Calculated properties

| Formula | Case | Method | Remark | Work function [eV] |
|---|---|---|---|---|
| TiTe2 | 2D form | r²SCAN+SOC | - | 5.0 |
| NbPbPCl | 2D form | BLYP | doubtful | 3.4 |
| ZrSnSe4 | sheet, +0.8% biaxial strain in its plane | r2SCAN | - | 6.1 |
| Ga2SeTe2 | 2D form | HSEsol | doubtful: this k-mesh is coarse for a metal | 5.3 |
| NiO | 2D form, using the CuO cell parameters | PBEsol | - | 5.0 |
| TaWTe4 | 2D form | PBEsol | - | 5.0 |
| SnSe2 | sheet, on the lattice of WSe2 | PBEsol | - | 4.5 |
| C | 2D form, +1.2% equibiaxial in-plane strain | r2SCAN | doubtful | 4.4 |
| NbSn2SSe5 | 2D form, +1% equibiaxial in-plane strain | PBE | doubtful | 5.4 |
| GeSc2SeTe3 | 2D form | rev-vdW-DF2 | doubtful | 4.9 |
| GeBiSbS4 | 2D form, uniaxially strained in-plane by +2%, normal to a shortest lattice vector | vdW-DF | doubtful | 6.4 |
| ZrPtSe2Te2 | sheet | PBEsol | doubtful | 4.5 |
| NiSb2Te4 | 2D form | PBE | - | 4.2 |
| AuGaSSe | 2D form | PBE | doubtful | 5.4 |
| WReS4 | 2D form | PBE | - | 4.3 |
| MoTiS2Te2 | sheet | PBEsol | doubtful | 4.8 |
| WTe2 | 2D form, +2% equibiaxial in-plane strain | PBEsol | - | 4.6 |
| Sn2Ge2S4TeSe3 | sheet, +1.6% biaxial strain in its plane | LDA | doubtful | 5.9 |
| IrAsI | 2D form, +3% equibiaxial in-plane strain | r2SCAN | doubtful | 4.2 |
| SnMoS4 | 2D form, +1% equibiaxial in-plane strain | PBE | - | 6.0 |
| TiSnS3Se | 2D form, +1% equibiaxial in-plane strain | PBE | doubtful | 6.1 |
| VS2 | 2D form, +0.8% equibiaxial in-plane strain | r2SCAN | doubtful: a missing or small moment may come from starting with too little spin, or none | 5.6 |
| TiSeTe | 2D form, using the HfSeTe cell parameters | PBEsol+SOC | doubtful | 5.0 |
| NbSnS4 | 2D form | r2SCAN | - | 5.7 |
| TiMoSeTe3 | 2D form | LDA | doubtful | 5.3 |
| SnGeBi4Se8 | 2D form, +2.4% equibiaxial in-plane strain | PBEsol | doubtful: the k-mesh, or the interpolation on it, may be too coarse | 5.7 |
| MoReSe4 | 2D form, +0.5% equibiaxial in-plane strain | LDA | - | 4.5 |
| HfSeTe | 2D form | PBE | doubtful | 4.8 |
| I | 2D form | rev-vdW-DF2 | - | 5.7 |
| Hg2PBr | 2D form | RPBE | doubtful | 3.9 |
| MoReS2Se2 | sheet, +1.6% biaxial strain in its plane | revPBE | - | 4.2 |
| HfTaSe4 | sheet, +2% biaxial strain in its plane | PBE | - | 4.9 |